## Ta5Ru3 in Cmmm
HSE06 results
bulk modulus: 263 GPa